Calculated properties

Formula, Space group, Case, Method, Remark, Result
gaseous InMe(dmp)⁻, -, "singlet, anion of: (3-dimethylaminopropyl)(methyl)indium", ωB97X-D3(BJ), -, minimum In–C distance between central atom and ligand 2.310 Å; largest In–C separation between centre and ligand 2.330 Å; In–N interatomic distance 2.773 Å; angle C-In-C 93 °; smallest ∠(C–In–N) 73 °; maximum C-In-N angle 86 °
H-terminated Si(001)-(2×1) except at the reaction site, -, "reaction SbH3(g) → SbH2* + H* (dissociative adsorption) at the two atoms of one dimer (bare Si and bare Si), surface cell area 2.36 nm²", transition-state theory on HSE06-D3(BJ)//r2SCAN+rVV10, r2SCAN+rVV10 missed its lab check on barriers, "lg(k/s⁻¹), adsorbed state → TS, at 400 °C 9.8; lg(k/s⁻¹), adsorbed state → TS, at 600 °C 10.5; lg(k/s⁻¹), adsorbed state → TS, at 800 °C 11.0; lg(k/s⁻¹), adsorbed state → TS, at 1000 °C 11.3"
"shorted Hf0.5Zr0.5O2-based FeCAP (Pca21 phase, (001) orientation) with CoSi2(001) electrodes terminated by silicon", -, "ordered-alloy film of 10 cation layers, fluorite-structure CoSi2 strained to the film lattice, monodomain with sharp interfaces, polarization relative to the cubic fluorite phase", TASK on r2SCAN+rVV10 geometries, not checked against measurements; the electrode is strained by up to 5.1%, out-of-plane electric field in the film (negative when opposite to the polarization) 0.0 MV/cm
wurtzite Ga0.75Sc0.25N with O on 12.5% of the anion sites and compensating vacancies on 4.17% of the cation sites, -, "stress-free, one quasi-random Ga34Sc12N42O6 cell, lowest unconstrained path found for polarization reversal in 48 formula units", DFT-PBEsol, not checked against measurements, energy barrier for polarization reversal 76.5 meV per formula unit
single hafnium atom on free-standing graphene with a divacancy whose 4 rim carbons each carry one H, -, -, HSE06+rVV10 on r2SCAN+rVV10 geometries, not checked against measurements; leaving the opening costs more; a lower state that displaces an atom of the sheet isn't counted, "Eb for penetration through the sheet, from the most stable site 1.63 eV"
beta-silicon nitride, -, "Er_Si defect, q = -1, without phonon-carrier scattering, orientational average", PBEsol (partly with r2SCAN force constants) + T-matrix and Boltzmann transport, the same calculation in r2SCAN missed its lab check on dopants that give free carriers; the defect's scattering is probably a little low; this method makes the pure crystal's conductivity far too high; a defect's relative effect may be much too large, critical defect concentration for a 10% drop in κL at 300 K 1.6e+18 cm⁻³; critical defect concentration for a 50% drop in κL at 300 K 2.4e+19 cm⁻³
an extra Pb atom in amorphous SiO2, -, "charge +2, Fermi level at mid-gap, mean over cells' lowest sites", DFT-r2SCAN, not checked against measurements; a learned potential made the glass, formation energy with μ_Pb = E(bulk Pb) 2.19 eV; solution energy referenced to the isolated Pb atom -0.62 eV
reaction Al(hfac)Cl2* → Al(hfac)Cl* + Cl* on Al-terminated θ-CuAl2(001), -, hfac: hexafluoroacetylacetonate, rev-vdW-DF2, this method missed its lab check, activation energy (Ea) relative to the adsorbed reactant state 0.37 eV; TS energy vs. gas-phase reactant -2.25 eV
"TiN(111), with a full layer of O in the places of the next N, and H on one O in three", -, "reaction O-H* + MoO2Cl2 → O-MoO2Cl* + HCl, 0.93 nm² cell", r2SCAN+rVV10, this method missed its lab check on barriers; crowded by its periodic images; the adsorbed molecule is an ion; the path was followed in a higher electronic state, Ea from the adsorbed state 0.90 eV
the gas-phase dissociative ionization e⁻ + HfI(NMe2) → HfI + NMe2⁺ + 2 e⁻, -, -, r2SCAN-D4//ωB97X-D3(BJ), "not checked against measurements; a ground state's spin is unsure; the ion is taken intact, though it has a lower isomer", thermochemical threshold Eth(0 K) 12.75 eV
solid BCl3, -, "molecular crystal, space group P63/m, 2 formula units per primitive cell", r2SCAN+rVV10//rev-vdW-DF2, the same calculation in rev-vdW-DF2 missed its lab check on differences between like compounds; melting and decomposition are ignored, log10 of the vapor pressure in Pa at -150 °C -3.3; log10 of the vapor pressure in Pa at -100 °C 1.5; log10 of the vapor pressure in Pa at -50 °C 4.1; log10 of the vapor pressure in Pa at 25 °C 6.3; T_sub at a vapor pressure of 1 Torr 183 K
the reaction CH2CNC* → CH2C* + CN* on Rh(111), -, -, r2SCAN+rVV10//rev-vdW-DF2, not checked against measurements; the slab's lower magnetic state isn't used, ΔE_rxn (species adsorbed separately) -0.56 eV
cluster of 2 Sn atoms on Co(0001), -, lowest-energy 3D or upright configuration, RPBE, -, shortest intracluster Sn–Sn distance 2.77 Å; nearest-neighbour distance to surface Co 2.58 Å; Bader charge transfer from the cluster to the support (positive when the cluster loses electrons) 0.19 e; net spin magnetization of the cluster by Hirshfeld partitioning 1.1 μB; adhesion energy relative to the free cluster frozen in its supported geometry (positive = bound) 2.50 eV
bcc-Mo Σ5 (001) twist grain boundary containing O, -, "interstitial solute, N/A = 2.01 nm⁻²", PBEsol + Landauer transport, the same calculation in r2SCAN missed its lab check on pure metals' clean boundaries; may not be converged, impurity-induced excess boundary resistance (resistance × area) 0.27 fΩ m²; RA 1.34 fΩ m²; mean electron reflection probability 63.0 %; area-normalized Landauer conductance 0.4713 ×10¹⁵ S/m²
Ru(0001) + 7.9 Br/nm² (adsorbed on the bare surface), -, surface unit cell of 0.76 nm², r2SCAN+rVV10, from a provisional projection, "mean ICOHP per Br–Ru bond, added Br with 2 Ru neighbours -2.01 eV; average covalent bond order ICOBI between Br and Ru for newly added Br bonded to 2 Ru 0.33"
"amorphous mixed oxide of indium, gallium and zinc in the atomic proportions 1:3:2", -, "O atom (bonded to 1 In and 2 Ga; 3.16 Å from the defect) at an O vacancy (charge +2; the missing O was bonded to 1 In, 1 Ga and 1 Zn; nearest metals In at 2.2 Å, Ga at 2.5 Å, Zn at 2.7 Å, Zn at 3.0 Å and Ga at 3.8 Å)", LAK on r2SCAN geometries, such values missed their lab check; a learned potential made the glass; includes a lasting rearrangement of the glass, oxygen-17 quadrupolar coupling C_Q 5.16 MHz
Rh2Si, Pnma, -, DFT-HSE06, "not checked against measurements; this method has a lower state, which isn't used", "total Fermi surface area, summed over both spins 19.0 Å⁻²; mean Fermi velocity vF 3.58 ×10⁵ m/s; electronic density of states at the Fermi energy, N(EF) 0.512 states/(eV atom)"
gaseous IrO2I2, -, name: diiododioxoiridium, binary-encounter-Bethe (BEB) theory on Hartree-Fock orbitals with an ωB97M-V threshold, not checked against measurements; its ionization threshold is unsure; Hartree-Fock's electronic state may differ from DFT's, electron-impact total ionization cross section (TICS) at 10 eV 0.0729 Å²; electron-impact total ionization cross section (TICS) at 12 eV 1.08 Å²; electron-impact total ionization cross section (TICS) at 15 eV 3.24 Å²; electron-impact total ionization cross section (TICS) at 20 eV 6.80 Å²; electron-impact total ionization cross section (TICS) at 30 eV 11.6 Å²; electron-impact total ionization cross section (TICS) at 50 eV 15.3 Å²
"amorphous mixed oxide of indium, gallium and zinc in the atomic proportions 2:1:1", -, "O atom (bonded to 3 In; 3.04 Å from the defect) at an O vacancy (charge 0; the missing O was bonded to 3 In; nearest metals In at 1.7 Å, In at 1.9 Å, In at 2.3 Å, In at 3.1 Å and Ga at 3.3 Å)", LAK on r2SCAN geometries, such values missed their lab check; a learned potential made the glass, oxygen-17 quadrupolar coupling C_Q 3.57 MHz
"H-covered AlN(10-10) at a coverage of 6.5 H atoms/nm², starting from the clean surface", -, surface unit cell of 0.93 nm², r2SCAN+rVV10, from a provisional projection, "initial-state average ICOHP of the back bonds to N left unbroken, for surface Al that gains 1 added H neighbours -6.41 eV; back-bond strength as mean ICOHP after modification, intact Al–N bonds of surface Al bonded to 1 added H -5.12 eV"
bare Co(0001) versus amorphous SiO2 with 4.1 OH per nm², -, "initial uptake of bis(cyclopentadienyl)cobalt after the inhibitor acetylacetone (enol) (100 Pa; a full layer wherever it stays), precursor at 10 Pa", transition-state theory on rev-vdW-DF2//r2SCAN+rVV10 (no better than guessing on published processes), "this method missed its lab check on sticking probabilities; first steps on ideal surfaces, not a film's selectivity; one patch of a glass that a learned potential made; the slab has a lower form; this approach missed its lab check on selectivity; uptake on Co(0001) may be too high", decadic logarithm of the uptake rate ratio r(Co(0001))/r(SiO2) at 150 °C -16.0; decadic logarithm of the uptake rate ratio r(Co(0001))/r(SiO2) at 250 °C -14.2; decadic logarithm of the uptake rate ratio r(Co(0001))/r(SiO2) at 350 °C -12.9
gas-phase dissociative ionization e⁻ + As(OEt)3 → As(OEt)2⁺ + OEt + 2 e⁻, -, -, B2GP-PLYP-D3(BJ)//ωB97X-D3(BJ), not checked against measurements; a structure keeps a stray imaginary mode, thermochemical threshold Eth(0 K) 9.99 eV
SrZn2, Imma, r2SCAN-optimized geometry with lattice parameters a < c < b, r2SCAN+SOC + Boltzmann transport with a constant mean free path, not checked against measurements, "three-axis average of the transverse orbital MR at a field-mean free path product of 100 T nm 3.0 %; three-axis average of the transverse orbital MR at a field-mean free path product of 1000 T nm 71 %; longitudinal orbital magnetoresistance Δρ/ρ at Bℓ = 100 T nm, averaged over three axes 1.5 %; longitudinal orbital magnetoresistance Δρ/ρ at Bℓ = 1000 T nm, averaged over three axes 22 %"
Σ9 (221)[1-10] symmetric tilt grain boundary in rock-salt TaC, -, -, DFT-PBEsol, not checked against measurements, γGB 2.423 J m⁻²